Fe1 Hf1 Mn1 Nb1 (space group P4mm, no. 99) was studied in r2SCAN, where its mean spins by Hirshfeld partitioning (Fe) equals 1.12 μB.

An oxygen-site vacancy in InVO4-III (8f site at (0, 0.25, 0.05), most favorable growth conditions for the defect) was studied in r2SCAN with HSE06 band edges, where its defect formation energy E^f for a mid-gap Fermi level equals 1.51 eV.

An aluminum-on-carbon antisite defect in Al4 C1 O4 (space group Cmc21, no. 36) was studied in r2SCAN with HSE06 band edges (remark: further charges may be stable), where its number of unpaired electrons per defect of charge +3 equals 0.00, its number of unpaired electrons per defect of charge +2 equals 1, its number of unpaired electrons per defect of charge +1 equals 0.00 and its number of unpaired electrons per defect of charge -1 equals 0.00.

Ca1 Ga12 Pt6 (space group R-3m, no. 166) was studied in r2SCAN, where its Pt-site V_zz equals -5.01 ×10²¹ V/m² and its EFG asymmetry (Pt) equals 0.43.

IrAl3 (space group P42/mnm) was studied in r2SCAN, where its Ir-site V_zz equals 2.81 ×10²¹ V/m², its EFG asymmetry (Ir) equals 0.54, its modulus of the iridium nuclear quadrupole coupling e²Qq/h equals 55.5 MHz and its position of the highest-frequency peak in the iridium NQR spectrum equals 29.0 MHz.

Within HSE06 + spin-orbit coupling, holes in the valence band of Bi2 F12 Mg1 (space group P-1, no. 2) (remark: The holes are so heavy that they may hop rather than move in bands, which the calculation assumes) is found to have a 300 K Seebeck coefficient when doped to 1e+18 carriers per cubic centimeter of 730 μV/K, a 300 K Seebeck coefficient when doped to 1e+19 carriers per cubic centimeter of 532 μV/K, a 300 K Seebeck coefficient when doped to 1e+20 carriers per cubic centimeter of 334 μV/K and a 300 K Seebeck coefficient when doped to 1e+21 carriers per cubic centimeter of 145 μV/K.

Within r2SCAN, the Mössbauer hyperfine parameters of 193Ir in Cu1 Ir1 Pt1 S4 (space group Imma, no. 74) is found to have a quadrupole splitting ΔE_Q of Ir of -1.93 mm/s, an Ir-site V_zz of -12.4 ×10²¹ V/m² and an EFG asymmetry (Ir) of 0.20.

I4/mmm hafnium dihydride (112) on P43212 yttrium pyrogermanate (001) was studied in r2SCAN+rVV10, where its potential step due to the interface dipole equals -0.38 eV.